Simulation summary

1. Al5N4As (Cm), In substituting for Al (next to 4 N), 1 in 15: r²SCAN density of states N(E) averaged over approximately EF ± 0.4 eV 0.089 states/eV per atom
2. Ti2NbC (C2/m, monoclinic), (100) facet, 9.9 Å thick: GGA-PBEsol density of states N(E) averaged over approximately EF ± 0.2 eV 1.049 states/eV per atom
3. RhCoAl2 (Fm-3m, cubic), point defect Rh_Al[0], 32-site supercell: r²SCAN+rVV10 density of states N(E) averaged over approximately EF ± 0.4 eV 0.441 states/eV per atom
4. PtTe (R-3m, rhombohedral), point defect As_Te, 1 out of 14: HSE06+D3(BJ) density of states N(E) averaged over approximately EF ± 0.4 eV 0.363 states/eV per atom
5. Ge5S2Se2Te (Cm, monoclinic), point defect Te_Se[0] (site 2 of 2), 30-atom supercell, referenced to the pure elements: r²SCAN (remark: doubtful: it includes the strain energy of another functional's geometry) E_f 0.52 eV
6. MnFe2CoPt2 (P4mm, tetragonal): r²SCAN (remark: doubtful: it includes the strain energy of another functional's geometry) enthalpy of formation -0.07 eV per atom
7. BaSnSO2 (P4/mmm): HSE06 (remark: doubtful: it includes the strain energy of another functional's geometry) mixing enthalpy with respect to Pm-3m BaSnO3 and Pm-3m BaSnS3 197.6 meV per atom
8. Sr2RhCoSi2 (P-4m2, tetragonal), point defect V_Co[0], 24-site supercell: r²SCAN average outward relaxation of the first-neighbor shell around the defect -0.068 Å, largest displacement of a host atom 0.137 Å
9. chalcopyrite zinc tin phosphide (I-42d, tetragonal), point defect Mo_Sn, 1 out of 10: r²SCAN total spin magnetic moment of the cell 2 μ_B, largest on-site spin moment 1.260 μ_B
10. SnSiGe2 (P1, triclinic), point defect As_Ge (site 8 of 8), 1 out of 16: r²SCAN lattice parameter a 4.139 Å, b-axis lattice constant 7.203 Å, c-axis lattice parameter 13.59 Å, average bond length at the dopant site (4 nearest neighbors) 2.618 Å, ΔV_atom/V_atom 0.877 %
11. CsNiC2N2Br (I4/mmm), neutral C-on-N antisite, 28-atom cell: r²SCAN computed widest gap in the density of states around EF 0.392 eV, computed energy of the lowest unoccupied state relative to the highest occupied state 0.000 eV
12. FrLuS2 (P63/mmc): r²SCAN volume 28.6 Å3/atom
13. molybdenum ditelluride, point defect Al_Mo in a sheet, doped with 11.1% aluminum: LDA (remark: doubtful: the moment doesn't fit the electron count, so bands are partly filled on this k-mesh) total spin magnetic moment of the cell 2.058 μ_B, largest on-site spin moment 0.220 μ_B
14. TaRuCu2 (I4/mmm, tetragonal), (100) facet, 3.6 Å thick: r²SCAN mean NN distance 2.442 Å, separation of the film's two opposite outermost atomic planes 1.694 Å, shortest nearest-neighbor distance 2.399 Å
15. AgInSn2 (P4/mmm, tetragonal), (110) facet, 7.0 Å thick: r²SCAN density of states N(E) averaged over approximately EF ± 0.2 eV 0.345 states/eV per atom
16. GaAl4N5 (Cm, monoclinic), point defect V_Ga[0], 50-site supercell: mTASK total spin magnetic moment of the cell 3.001 μ_B, largest on-site spin moment 0.534 μ_B